Al4InP4Sb (Cm, monoclinic) by r²SCAN+SOC => formation energy referenced to the Cm phases of InAl4Sb5 and InAl4P5 38.92 meV atom⁻¹
Ba2Bi3 (Immm, orthorhombic), +2% biaxial strain in the (001) plane by r2SCAN => lowest zone-center optical phonon frequency (negative if imaginary) 41.96 1/cm
GaPtTa (P6_3/mmc, hexagonal) by r²SCAN+rVV10 => near-Fermi-level density of states (DOS, window half-width ≈ 0.2 eV) 0.635 states/eV per atom
double perovskite Ba2NbO6Sc (Fm-3m, cubic) by PBEsol (remark: without LO-TO splitting) => highest phonon wavenumber at q = 0 (without LO–TO splitting) 792 1/cm
K2MgS4Zr (P2/m, monoclinic) by Hartree-Fock => bulk elastic modulus 47 GPa
MgAgAs-type LuNiSb, at 4 GPa by PET-OMAD-S (machine-learned potential) (remark: without LO-TO splitting) => highest phonon wavenumber at q = 0 (without LO–TO splitting) 198 1/cm
C2N3Nb2W3 (P-6m2, hexagonal) by HSE06 => theoretical band gap Eg 0.00 eV
TaTe4Tl3 (I-43m, cubic) by SOGGA11 => me* 1.88 mₑ
AlInN5Sc2Y (Cm, monoclinic) by PBEsol => static dielectric constant κ 71.4
MgCO3 (magnesium carbonate) (P321, trigonal), -1% uniaxial strain along [0001] by B1WC => theoretical minimum direct band gap 6.883 eV
Mo5NbZr2 (C2/m, monoclinic), on the lattice of Ti2NbMo5 by PBEsol => λe-ph 0.483, mean free path of electrons at 300 K 8.950 nm
CGaW2 (P6_3/mmc, hexagonal) by HSE12 => lowest zone-center optical phonon frequency (negative if imaginary) 61.62 1/cm